DFT results

1. OsCeNaH6 (No. 216), at 8 GPa: DFT (r2SCAN) maximum local spin moment 0.927 Bohr magnetons
2. SrCoO2 (P3121): r2SCAN+rVV10 maximum local spin moment 2.442 Bohr magnetons
3. Pd2ZrCeSb2 (No. 12), -1.5% strain applied along the [11-20] axis: DFT (r2SCAN) maximum local spin moment 0.976 Bohr magnetons
4. rhombohedral perovskite praseodymium aluminate: optB88-vdW+U+SOC maximum local spin moment 1.859 Bohr magnetons, largest single-atom μ_orb (magnitude) 0.358 Bohr magnetons
5. GaFe2Nb (No. 225), using the VFe2Ga cell parameters: DFT (PBEsol) maximum local spin moment 0.000 Bohr magnetons
6. Cr4MnCaSe8 (No. 216), ε = +1% along [111], all other strain components zero: HLE16 maximum local spin moment 4.529 Bohr magnetons
7. CuAcSeO6 (No. 149): AM05+U maximum local spin moment 0.882 Bohr magnetons
8. gadolinium niobate (GdNbO4) (No. 141): SOGGA maximum local spin moment 6.789 Bohr magnetons
9. MnVK2F6 (No. 225): HLE16 maximum local spin moment 4.728 Bohr magnetons
10. AuFeF6 (No. 148), under biaxial strain of +1.6% in the (10-10) plane: PBEsol+SOC maximum local spin moment 3.726 Bohr magnetons, largest single-atom μ_orb (magnitude) 0.347 Bohr magnetons
11. SnMnF6 (No. 2), using the CuSnF6 cell parameters: DFT (r2SCAN) maximum local spin moment 4.388 Bohr magnetons
12. 1T-vanadium diselenide, -1% strain applied along the [0001] axis: HSE12s maximum local spin moment 1.794 Bohr magnetons
13. PbSc2RuO6 (R3), +2% biaxial strain in the (0001) plane, other dimensions held: hybrid DFT (HSE06) maximum local spin moment 1.354 Bohr magnetons, strain energy 11.63 meV/atom, mean in-plane stress σ_∥ (positive = tensile) 7.059 GPa
14. NiMg3O4 (No. 221), +1.5% strain applied along the [110] axis: DFT (LDA) maximum local spin moment 1.096 Bohr magnetons
15. FeBaSeO6 (No. 149): TASK maximum local spin moment 2.024 Bohr magnetons
16. VHfI6 (No. 12): DFT (LDA) maximum local spin moment 2.685 Bohr magnetons
17. MnLiCsTe2 (No. 119), under biaxial strain of +1.6% in the (001) plane: MS-B86bl (remark: not the ground state) maximum local spin moment 4.414 Bohr magnetons, strain energy 2.310 meV/atom, mean in-plane stress σ_∥ (positive = tensile) 0.632 GPa
18. YCrF6 (Fm-3m): r2SCAN+rVV10 maximum local spin moment 2.541 Bohr magnetons
19. RuRb4O4 (No. 12), under +3.38% shear between [100] and [010]: DFT (PBEsol) maximum local spin moment 1.027 Bohr magnetons, strain energy 0.565 meV/atom, σ_shear 0.256 GPa
20. PbFe2I6 (C2/m): DFT (r2SCAN) maximum local spin moment 3.574 Bohr magnetons
21. VNiF6 (No. 148): DFT (r2SCAN) (remark: not the ground state) maximum local spin moment 1.737 Bohr magnetons
22. AuCo4Sc (No. 216): PBEsol+SOC maximum local spin moment 1.489 Bohr magnetons, largest single-atom μ_orb (magnitude) 0.087 Bohr magnetons
23. RuAlCl6 (R-3m), +2% uniaxial strain along [0001]: DFT (r2SCAN) (remark: not the ground state) maximum local spin moment 0.765 Bohr magnetons
24. Ba2V3O9 (P21), +2.25% uniaxial strain along [001], other dimensions held: hybrid DFT (HSE06) maximum local spin moment 0.782 Bohr magnetons, strain energy 2.938 meV/atom, stress along the uniaxial loading direction (positive for tension) 2.777 GPa